DFT results

Crystal & Space group & Case & Theory & Cell volume per atom [Å³ per atom] \\
\hline
monoclinic MgCd2 & C2/m & +2% biaxial strain in the (001) plane & GGA-PBEsol & 21.0 \\
Dy2Fe2PtSi5 & Ibam & - & GGA-PBE & 15.6 \\
tetragonal Mg2GeSiAs4 & I-4 & at 10 GPa & PET-OMat-S (machine-learned potential) & 20.3 \\
tetragonal CdHgS2 & P-4m2 & - & GGA-PBEsol & 25.1 \\
tetragonal PtBi4 & P4/nbm & - & PET-OMat-S (machine-learned potential) & 28.6 \\
orthorhombic Sr2BiTaO6 & Pmm2 & - & GGA-PBEsol & 16.7 \\
monoclinic Ge3Sn3N8 & C2 & - & GGA-PBE & 13.5 \\
monoclinic NbWTi2O8 & P2/m & +2% biaxial strain in the (010) plane & PET-OMAD-S (machine-learned potential) & 11.1 \\